Hf2Ti3Ir (No. 166)
functional: HISS
calculated band-gap energy: 0.0 eV